First-principles data

DFT-HSE06 predicts that a B vacancy neighboring a N vacancy in BN (space group F-43m, #216) (in its lowest form at each charge) (remark: not checked against measurements) has a (0/-1) defect level above the top of the valence band of 2.24 eV, a pressure coefficient of ε(0/-1) − EV of -31 meV/GPa and a d[EC − ε(0/-1)]/dP of 34 meV/GPa.
dielectric-dependent range-separated hybrid r2SCAN gives Mn on Mo's site in free-standing monolayer 2H-MoTe2 (remark: the defect holds the carrier little better than the perfect sheet does; such values missed their lab check) a (-1/-2) defect level above the top of the valence band of 1.95 eV, a (-1/-2) defect level below the bottom of the conduction band of -0.05 eV and an ε(-1/-2) − E_vac of -3.45 eV.
dielectric-dependent range-separated hybrid r2SCAN predicts that S-for-O substitution in a freestanding monolayer of SnO (remark: such values missed their lab check) has a (0/-1) defect level above the top of the valence band of 3.97 eV, a (0/-1) defect level below the bottom of the conduction band of 1.65 eV and an ε(0/-1) − E_vac of -3.08 eV.
DFT-HSE06 predicts that a F atom occupying an O lattice site neighboring a F atom occupying an O lattice site in alpha-quartz SiO2 (in its lowest form at each charge) (remark: the pair may not be bound; its two charges lie on unlike sites or axes; not checked against measurements) has a (+2/0) defect level above the top of the valence band of 3.34 eV, a pressure coefficient of ε(+2/0) − EV of 85 meV/GPa and a d[EC − ε(+2/0)]/dP of 20 meV/GPa.